Calculations on Ta7Ni (I4/mmm) with WC yield an optical reflectance for 589 nm light of 64.63 %, an index of refraction at 589 nm of 2.834, an extinction coefficient at 589 nm of 4.165, an index of refraction at 193 nm of 1.322 and an extinction coefficient at 193 nm of 2.939.

Calculations on PbGe2Si5 (Pmm2) (6 GPa) with r²SCAN yield an optical reflectance for 589 nm light of 41.33 %, an index of refraction at 589 nm of 4.566, an index of refraction at 193 nm of 1.019 and an extinction coefficient at 193 nm of 2.800.

Calculations on V5RhGa2 (P-4m2) with v2-sregTM yield an optical reflectance for 589 nm light of 61.61 %, an index of refraction at 589 nm of 3.375, an extinction coefficient at 589 nm of 4.004, an index of refraction at 193 nm of 1.303 and an extinction coefficient at 193 nm of 2.209.

With PBEsol, we obtain for FeCo4Ga5 (P4/mmm) (remark: doubtful) an optical reflectance for 589 nm light of 51.12 %, an index of refraction at 589 nm of 2.679 and an extinction coefficient at 193 nm of 3.460.